DFT results

BEEF-vdW run on Ru2RhPt (P4mm), (110) surface, 7.6 Å film finished: density of states within about 0.2 eV of the Fermi level = 1.403 states/eV per atom
PET-OMAD-S (machine-learned potential) run on (110) Au1 In2 La3 Mg1 Pt2 surface (Amm2), film thickness 8.0 Å finished: surface energy = 1.07 J/m2
PBEsol+D3(BJ) run on (101) tristrontium aluminate surface (I4/mmm), film thickness 11.0 Å finished: electron affinity = 2.21 eV
GAM run on (110) Co1 Mn1 Rh1 Zn1 surface (F-43m), film thickness 8.2 Å finished: magnetic moment = 1.45 μB/atom
DFT (PBEsol) run on copper(I) tetrathiophosphate (Pmn21), Te dopant on a S site (site 1 of 3), on 1 of 16 sublattice sites finished: substitution energy = 1.29 eV
HSE06 hybrid DFT run on N4 Nb1 Zr4 (I4/m), neutral Zr interstitial, 36-atom host supercell, chemical potentials taken from the elemental phases (remark: doubtful: it includes the strain energy of another functional's geometry) finished: formation energy = 8.59 eV
SOGGA run on Cu3 Ti1 Zn4 (P4/mmm), neutral Zn vacancy, calculated in a cell of 32 atoms finished: density of states within about 0.4 eV of the Fermi level = 0.535 states/eV per atom
HSE06 hybrid DFT run on As1 Cr3 (Pm-3n) finished: density of states within about 0.4 eV of the Fermi level = 0.528 states/eV per atom